Computed values

HSE06-D3(BJ)//r²SCAN+rVV10 run on amorphous SiO2 with 4.1 OH per nm², etch step (*O)2SiF2 + HF(g) + H2O(g) → (*O)SiF3 + *OH + H2O(g) (HF breaking the Si-O back bond, with H2O as the proton's relay; once the site has reacted with 1 HF), at a site where one Si atom starts bonded to F at 1.57, F at 1.57, O at 1.61, O at 1.61 Å, 1.45 nm² cell (remark: not checked against measurements; one patch of a glass that a learned potential made; one site of one small amorphous model; the surface is metastable, as it has a lower form) finished: co-adsorption energy of both molecules before reaction (negative if bound) = -1.30 eV, reaction energy from the separated reactants to the separated products = -0.60 eV, ΔE_rxn (separated reactants → adsorbed products, before desorption) = -1.28 eV, energy change on desorption of the gaseous product = 0.68 eV
ωB97M-V//r²SCAN+rVV10 with a CCSD(T) cluster correction run on Si(100)-(2×1), with one OH and one H on each dimer, and every OH on the same side of the row, etch step (*Si)2(*SiH)Si(OH) + HF(g) + HF(g) → (*Si)(*SiH)SiF(OH) + *SiH + HF(g) (HF breaking the Si-Si back bond, with a second HF as the proton's relay), 1.18 nm² cell (remark: not checked against measurements) finished: co-adsorption energy of both molecules before reaction (negative if bound) = -1.27 eV, reaction energy from the separated reactants to the separated products = -0.90 eV, ΔE_rxn (separated reactants → adsorbed products, before desorption) = -1.15 eV, energy change on desorption of the gaseous product = 0.25 eV